At the DFT-r2SCAN level, a metal with a share of the trapped electrons at an O vacancy holding one H (charge -1; with two electrons trapped on metals) in amorphous In-Ga mixed oxide with a molar In-to-Ga ratio of 3:1 (remark: such values missed their lab check, which had only other elements; a learned potential made the glass; most sites may ionize in a larger cell; some sites include a lasting rearrangement of the glass; most sites are probably less stable than at charge +1) shows a size of the quadrupole coupling C_Q of ¹¹⁵In (mean over 11 sites where that is In) of 299 MHz, a size of the quadrupole coupling C_Q of ¹¹⁵In (lowest of 11 sites where that is In) of 154 MHz, a size of the quadrupole coupling C_Q of ¹¹⁵In (highest of 11 sites where that is In) of 502 MHz and a scatter (1σ) of the size of the quadrupole coupling C_Q of ¹¹⁵In (over 11 sites where that is In) of 108 MHz.

According to DFT-r2SCAN, the nearest metal to an H on metal at an O vacancy holding two H (charge 0) in amorphous In-Ga-Zn-O (In:Ga:Zn = 4:2:3) (remark: such values missed their lab check, which had only other elements; a learned potential made the glass) has a size of the quadrupole coupling C_Q of ¹¹⁵In (mean over 8 sites where that is In) of 219 MHz, a size of the quadrupole coupling C_Q of ¹¹⁵In (lowest of 8 sites where that is In) of 76 MHz, a size of the quadrupole coupling C_Q of ¹¹⁵In (highest of 8 sites where that is In) of 305 MHz and a scatter (1σ) of the size of the quadrupole coupling C_Q of ¹¹⁵In (over 8 sites where that is In) of 80 MHz.

At the HSE06 on r2SCAN geometries level, a metal with a share of the trapped electrons at an O vacancy holding one H (charge -1; with two electrons trapped on metals) in low-density a-InGaZnO$_{4}$ model with ρ = 5.24 g·cm⁻³ (remark: such values missed their lab check, which had only other elements; a learned potential made the glass; some sites may ionize in a larger cell; some sites include a lasting rearrangement of the glass; most sites are probably less stable than at charge +1) shows a size of the quadrupole coupling C_Q of ¹¹⁵In (mean over 23 sites where that is In) of 307 MHz, a size of the quadrupole coupling C_Q of ¹¹⁵In (lowest of 23 sites where that is In) of 150 MHz, a size of the quadrupole coupling C_Q of ¹¹⁵In (highest of 23 sites where that is In) of 464 MHz, a scatter (1σ) of the size of the quadrupole coupling C_Q of ¹¹⁵In (over 23 sites where that is In) of 85 MHz, a size of the quadrupole coupling C_Q of ¹¹⁵In (mean over the 12 sites where it's bonded to 3 O) of 323 MHz and a size of the quadrupole coupling C_Q of ¹¹⁵In (mean over the 9 sites where it's bonded to 4 O) of 298 MHz.

At the DFT-r2SCAN level, the metal atom (of those within 4 Å) whose 1s level changes most at an O vacancy (charge +2) in amorphous In-Ga-Zn oxide (In:Ga:Zn = 2:1:1) (remark: such values missed their lab check, which had only other elements; a learned potential made the glass; some sites include a lasting rearrangement of the glass) shows a size of the quadrupole coupling C_Q of ¹¹⁵In (mean over 13 sites where that is In) of 302 MHz, a size of the quadrupole coupling C_Q of ¹¹⁵In (lowest of 13 sites where that is In) of 165 MHz, a size of the quadrupole coupling C_Q of ¹¹⁵In (highest of 13 sites where that is In) of 467 MHz, a scatter (1σ) of the size of the quadrupole coupling C_Q of ¹¹⁵In (over 13 sites where that is In) of 104 MHz, a size of the quadrupole coupling C_Q of ¹¹⁵In (mean over the 6 sites where it's bonded to 4 O) of 324 MHz and a size of the quadrupole coupling C_Q of ¹¹⁵In (mean over the 5 sites where it's bonded to 5 O) of 298 MHz.

According to HSE06 on r2SCAN geometries, a metal with a share of the trapped electrons at an O vacancy (charge 0) in amorphous In-Ga mixed oxide with a molar In-to-Ga ratio of 2:1 (remark: such values missed their lab check, which had only other elements; a learned potential made the glass; some sites may ionize in a larger cell; some sites include a lasting rearrangement of the glass) has a size of the quadrupole coupling C_Q of ¹¹⁵In (mean over 10 sites where that is In) of 240 MHz, a size of the quadrupole coupling C_Q of ¹¹⁵In (lowest of 10 sites where that is In) of 70 MHz, a size of the quadrupole coupling C_Q of ¹¹⁵In (highest of 10 sites where that is In) of 424 MHz, a scatter (1σ) of the size of the quadrupole coupling C_Q of ¹¹⁵In (over 10 sites where that is In) of 102 MHz, a size of the quadrupole coupling C_Q of ¹¹⁵In (mean over the 5 sites where it's bonded to 4 O) of 263 MHz and a size of the quadrupole coupling C_Q of ¹¹⁵In (mean over the 4 sites where it's bonded to 5 O) of 194 MHz.

At the DFT-r2SCAN level, a metal with a share of the trapped electrons at interstitial H (charge -1; with two electrons trapped on metals) in amorphous In-Ga-Zn-O (In:Ga:Zn = 3:1:1) (remark: such values missed their lab check, which had only other elements; a learned potential made the glass; most sites may ionize in a larger cell; most sites include a lasting rearrangement of the glass; most sites are probably less stable than at charge +1) shows a size of the quadrupole coupling C_Q of ¹¹⁵In (mean over 17 sites where that is In) of 275 MHz, a size of the quadrupole coupling C_Q of ¹¹⁵In (lowest of 17 sites where that is In) of 132 MHz, a size of the quadrupole coupling C_Q of ¹¹⁵In (highest of 17 sites where that is In) of 448 MHz, a scatter (1σ) of the size of the quadrupole coupling C_Q of ¹¹⁵In (over 17 sites where that is In) of 103 MHz, a size of the quadrupole coupling C_Q of ¹¹⁵In (mean over the 4 sites where it's bonded to 3 O) of 346 MHz and a size of the quadrupole coupling C_Q of ¹¹⁵In (mean over the 8 sites where it's bonded to 4 O) of 300 MHz.

According to HSE06 on r2SCAN geometries, a metal with a share of the trapped electrons at an O vacancy holding one H (charge -1; with two electrons trapped on metals) in amorphous In-Ga-Zn oxide (In:Ga:Zn = 1:3:2) (remark: such values missed their lab check, which had only other elements; a learned potential made the glass; some sites may ionize in a larger cell; some sites include a lasting rearrangement of the glass; most sites are probably less stable than at charge +1) has a size of the quadrupole coupling C_Q of ¹¹⁵In (mean over 10 sites where that is In) of 359 MHz, a size of the quadrupole coupling C_Q of ¹¹⁵In (lowest of 10 sites where that is In) of 167 MHz, a size of the quadrupole coupling C_Q of ¹¹⁵In (highest of 10 sites where that is In) of 547 MHz, a scatter (1σ) of the size of the quadrupole coupling C_Q of ¹¹⁵In (over 10 sites where that is In) of 121 MHz, a size of the quadrupole coupling C_Q of ¹¹⁵In (mean over the 3 sites where it's bonded to 3 O) of 431 MHz and a size of the quadrupole coupling C_Q of ¹¹⁵In (mean over the 7 sites where it's bonded to 4 O) of 328 MHz.

According to DFT-r2SCAN, the nearest metal to an H on metal at interstitial H (charge -1) in amorphous In-Zn mixed oxide with a molar In-to-Zn ratio of 5:1 (remark: such values missed their lab check, which had only other elements; a learned potential made the glass; some sites include a lasting rearrangement of the glass; most sites probably have a lower form) has a size of the quadrupole coupling C_Q of ¹¹⁵In (mean over 7 sites where that is In) of 162 MHz, a size of the quadrupole coupling C_Q of ¹¹⁵In (lowest of 7 sites where that is In) of 80 MHz, a size of the quadrupole coupling C_Q of ¹¹⁵In (highest of 7 sites where that is In) of 217 MHz, a scatter (1σ) of the size of the quadrupole coupling C_Q of ¹¹⁵In (over 7 sites where that is In) of 49 MHz, a size of the quadrupole coupling C_Q of ¹¹⁵In (mean over the 3 sites where it's bonded to 4 O and 1 H) of 154 MHz and a size of the quadrupole coupling C_Q of ¹¹⁵In (mean over the 4 sites where it's bonded to 5 O and 1 H) of 167 MHz.

At the DFT-r2SCAN level, the metal atom (of those within 4 Å) whose 1s level changes most at an O vacancy (charge +2) in amorphous In-Zn oxide (In:Zn = 1:1) (remark: such values missed their lab check, which had only other elements; a learned potential made the glass; some sites aren't minima in HSE06; some sites include a lasting rearrangement of the glass) shows a size of the quadrupole coupling C_Q of ¹¹⁵In (mean over 7 sites where that is In) of 262 MHz, a size of the quadrupole coupling C_Q of ¹¹⁵In (lowest of 7 sites where that is In) of 176 MHz, a size of the quadrupole coupling C_Q of ¹¹⁵In (highest of 7 sites where that is In) of 397 MHz and a scatter (1σ) of the size of the quadrupole coupling C_Q of ¹¹⁵In (over 7 sites where that is In) of 78 MHz.

At the DFT-r2SCAN level, a metal with a share of the trapped electrons at interstitial H (charge -1; with two electrons trapped on metals) in amorphous In-Ga oxide (In:Ga = 1:2) (remark: such values missed their lab check, which had only other elements; a learned potential made the glass; some sites may ionize in a larger cell; most sites include a lasting rearrangement of the glass; most sites are probably less stable than at charge +1) shows a size of the quadrupole coupling C_Q of ¹¹⁵In (mean over the 3 sites where it's bonded to 5 O) of 193 MHz.

At the HSE06 on r2SCAN geometries level, a metal with a share of the trapped electrons at interstitial H (charge -1; with two electrons trapped on metals) in amorphous In-Ga-Zn-O (In:Ga:Zn = 2:3:1) (remark: such values missed their lab check, which had only other elements; a learned potential made the glass; most sites may ionize in a larger cell; some sites include a lasting rearrangement of the glass; most sites are probably less stable than at charge +1) shows a size of the quadrupole coupling C_Q of ¹¹⁵In (mean over 7 sites where that is In) of 274 MHz, a size of the quadrupole coupling C_Q of ¹¹⁵In (lowest of 7 sites where that is In) of 181 MHz, a size of the quadrupole coupling C_Q of ¹¹⁵In (highest of 7 sites where that is In) of 363 MHz and a scatter (1σ) of the size of the quadrupole coupling C_Q of ¹¹⁵In (over 7 sites where that is In) of 66 MHz.

According to HSE06 on r2SCAN geometries, the nearest metal to an H on metal at an O vacancy holding two H (charge 0) in amorphous In-Ga-Zn-O (In:Ga:Zn = 3:1:2) (remark: such values missed their lab check, which had only other elements; a learned potential made the glass; some sites include a lasting rearrangement of the glass) has a size of the quadrupole coupling C_Q of ¹¹⁵In (mean over 5 sites where that is In) of 200 MHz, a size of the quadrupole coupling C_Q of ¹¹⁵In (lowest of 5 sites where that is In) of 111 MHz, a size of the quadrupole coupling C_Q of ¹¹⁵In (highest of 5 sites where that is In) of 295 MHz and a scatter (1σ) of the size of the quadrupole coupling C_Q of ¹¹⁵In (over 5 sites where that is In) of 71 MHz.